{"compound": "Rb4CuSbBr3", "space_group": "P-6m2", "method": "PBE", "calculated energy band gap [eV]": 0.00}
{"compound": "KLaSn2O6", "space_group": "P4/mmm", "system": "at 7.5 GPa", "method": "r2SCAN", "calculated energy band gap [eV]": 2.80}
{"compound": "Y2GaInN4", "space_group": "R3m", "method": "PBE", "calculated energy band gap [eV]": 1.05}
{"compound": "Ru3Ni", "space_group": "P-6m2", "method": "PBEsol", "calculated energy band gap [eV]": 0.00}
{"compound": "ordered AlAs0.5Sb0.5", "space_group": "P3m1", "system": "+1% [1-100] uniaxial strain", "method": "PBEsol0", "calculated energy band gap [eV]": 1.68}
{"compound": "Ir2Co3Ni", "space_group": "C2/m", "system": "-1.2% [001] uniaxial strain", "method": "PBE", "calculated energy band gap [eV]": 0.00}
{"compound": "AuCuSn8", "space_group": "C222", "system": "+0.5% biaxial strain parallel to (001)", "method": "PBE", "calculated energy band gap [eV]": 0.00}
{"compound": "HfPtS2Se2", "space_group": "Pm", "system": "-1% uniaxial strain along [010]", "method": "GW (G0W0@PBE)", "calculated energy band gap [eV]": 1.09}
{"compound": "Ti2TaVS8", "space_group": "Cmm2", "method": "r2SCAN", "calculated energy band gap [eV]": 0.00}
{"compound": "Pb2CdSn3Te6", "space_group": "P4/mmm", "system": "-0.5% [110] uniaxial strain", "method": "revTPSS", "calculated energy band gap [eV]": 0.00}
{"compound": "ilmenite nickel(II) titanate", "method": "PBE", "calculated energy band gap [eV]": 1.02}
{"compound": "PHF2", "space_group": "P212121", "method": "LDA", "calculated energy band gap [eV]": 2.87}
{"compound": "TiNb", "space_group": "Cmmm", "system": "+3% biaxial strain parallel to (010)", "method": "SCAN", "calculated energy band gap [eV]": 0.00}
{"compound": "Hf2TiCrN4", "space_group": "P2/m", "system": "+3% biaxial strain parallel to (100)", "method": "PBEsol", "calculated energy band gap [eV]": 0.00}
{"compound": "BePb4SSe4", "space_group": "I4mm", "method": "r²SCAN+rVV10", "calculated energy band gap [eV]": 0.64}
{"compound": "ordered GeS0.5Te0.5", "space_group": "Cm", "method": "HSE06", "calculated energy band gap [eV]": 0.83}
{"compound": "MoSSe", "system": "sheet, biaxial strain ε∥ = +1%", "method": "PBE+SOC", "calculated energy band gap [eV]": 1.34}
{"compound": "MgMnO3", "space_group": "I4/mcm", "method": "RPBE", "calculated energy band gap [eV]": 0.52}
{"compound": "Co9S8", "space_group": "Fm-3m", "system": "+1% biaxial strain in the (001) plane", "method": "r2SCAN", "calculated energy band gap [eV]": 0.00, "measured": "unstrained Co9S8 (Fm-3m): band gap = 0 eV (metallic, no gap)"}
{"compound": "rhombohedral BiFeO3", "space_group": "R3c", "method": "r2SCAN", "calculated energy band gap [eV]": 1.85}
{"compound": "hexagonal gallium nitride", "method": "B3LYP", "calculated energy band gap [eV]": 3.38, "measured": "band gap = 3.4 eV (2H)"}
{"compound": "2H-AuAlO2", "system": "+1% biaxial strain parallel to (0001)", "method": "PBE", "calculated energy band gap [eV]": 0.73}
{"compound": "Ga3AlB2N6", "space_group": "Amm2", "method": "r²SCAN+rVV10", "calculated energy band gap [eV]": 2.32}
{"compound": "phenacite-type germanium nitride", "system": "+1% biaxial strain parallel to (0001)", "method": "PBE0@PBE", "calculated energy band gap [eV]": 3.63}